Simulation summary

DFT-r2SCAN run on ScIn₂AlGaN₅ [Cm] finished: enthalpy of formation = -0.81 eV atom⁻¹
DFT-r2SCAN run on Pd₃Au₂Ga₂ [C2/m] finished: enthalpy of formation = -0.39 eV atom⁻¹
optB88-vdW run on Ba₂MgAg₃Sn₄ [P-4m2] (remark: doubtful: it includes the strain energy of another functional's geometry) finished: enthalpy of formation = -0.46 eV atom⁻¹
DFT-r2SCAN run on cadmium metasilicate (CdSiO₃) [Pnma] finished: enthalpy of formation = -2.13 eV atom⁻¹; vs observed: CdSiO3 (phase not stated): formation enthalpy -1189 kJ/mol (298 K)
DFT-HSE06 run on MgGaAlSe₂TeS [P1], ordered P1 structure with 67% unlike-atom pairs finished: enthalpy of formation = -0.96 eV atom⁻¹
DFT-HSE06 run on InGaAlSb₃ [Cm] finished: enthalpy of formation = -0.25 eV atom⁻¹
DFT-PBEsol run on TaCr₂C₂ [R-3m] finished: enthalpy of formation = -0.22 eV atom⁻¹
DFT-HSE06 run on K₂ThCu₂S₄ [C2/m] finished: enthalpy of formation = -1.38 eV atom⁻¹
DFT (LDA) run on CaGeTe₂ [Imma] (remark: doubtful: it includes the strain energy of another functional's geometry) finished: enthalpy of formation = -0.87 eV atom⁻¹
DFT-PBEsol run on Cu₃Ag [Pmmn] finished: enthalpy of formation = 0.08 eV atom⁻¹
SCAN+rVV10 run on K₂RuI₆ [Fm-3m] (remark: doubtful: it includes the strain energy of another functional's geometry) finished: enthalpy of formation = -0.98 eV atom⁻¹
r2SCAN+D3(BJ)-ATM+SOC run on chalcopyrite CuBSe₂ [I-42d] finished: enthalpy of formation = -0.19 eV atom⁻¹
r2SCAN+SOC run on Rh2Al2Sn [P-3m1] finished: enthalpy of formation = -0.68 eV atom⁻¹
DFT-PBEsol run on Al₈P₅As₃ [Amm2] finished: enthalpy of formation = -0.52 eV atom⁻¹
PET-OMat-S (machine-learned potential) run on Ti₂CrCoPt₂Al₂ [F222] finished: enthalpy of formation = -0.65 eV atom⁻¹
r2SCAN+rVV10 run on C₆H₁₄Cl₄CoAs₂ [P2₁/c] finished: enthalpy of formation = -0.29 eV atom⁻¹
DFT-r2SCAN run on Zr₄GaSnC₂ [P-6m2] finished: enthalpy of formation = -0.90 eV atom⁻¹
optPBE-vdW run on LaIrAl [P-62m] (remark: doubtful: it includes the strain energy of another functional's geometry) finished: enthalpy of formation = -0.85 eV atom⁻¹
LAK run on Ca2IrO4 [I4/mmm] finished: enthalpy of formation = -2.17 eV atom⁻¹
r2SCAN+rVV10 run on SnZnSe2 [P63mc] finished: enthalpy of formation = -0.49 eV atom⁻¹
MACE-MPA-0 (machine-learned potential) run on In2Ga2BAs5 [R3m] finished: enthalpy of formation = -0.05 eV atom⁻¹
MACE-MPA-0+D3(BJ) (machine-learned potential) run on InGaSeTe [P-6m2] finished: enthalpy of formation = -0.38 eV atom⁻¹
PBE+U run on KNa₂MnO₃ [Pnma] finished: enthalpy of formation = -1.74 eV atom⁻¹
DFT-r2SCAN run on Co₇Cu [Fm-3m] finished: enthalpy of formation = 0.05 eV atom⁻¹
DFT-PBEsol run on Cr₄IrRhSi₂ [P-4m2] (remark: doubtful) finished: enthalpy of formation = -0.28 eV atom⁻¹
DFT-r2SCAN run on InB₄P₂As₃ [Imm2] finished: enthalpy of formation = -0.05 eV atom⁻¹
DFT-PBEsol run on Hf₃Sn [Cmcm] finished: enthalpy of formation = -0.29 eV atom⁻¹
DFT-r2SCAN run on Li₃AgLu₄S₈ [P-3m1] finished: enthalpy of formation = -1.92 eV atom⁻¹
DFT-PBEsol run on Fe₃Cd₂B₂ [Cmmm] finished: enthalpy of formation = -0.04 eV atom⁻¹
LAK run on NbCo2Ir [Fm-3m] finished: enthalpy of formation = -0.20 eV atom⁻¹
DFT-PBEsol run on MoCoNi₂Si₅ [Imm2] finished: enthalpy of formation = -0.39 eV atom⁻¹
DFT-r2SCAN run on MnCo₂In [Fm-3m] finished: enthalpy of formation = 0.00 eV atom⁻¹